Simulation summary

crystal; system; theory; remark; result
wurtzite aluminum nitride; pair made of a C substitutional on N and a B substitutional on Al, charge +2, Cs symmetry, local vibrational mode: the highest of 2, shared by the defect's B and C; r2SCAN meta-GGA; -; "harm. freq. 1181 cm⁻¹; harmonic LVM frequency for ¹⁰B instead of ¹¹B at the defect B site 1216 cm⁻¹; harmonic vibrational wavenumber after ¹²C → ¹³C isotopic substitution of the defect's C 1165 cm⁻¹"
BAs (F-43m) with Si on 3.12% of the As sites (1.1×10²¹ cm⁻³); periodic array of neutral dopants, at the undoped r2SCAN lattice, no spin-orbit coupling; LAK on r²SCAN geometries; not checked against measurements; free-hole-to-acceptor ratio p/N_A 1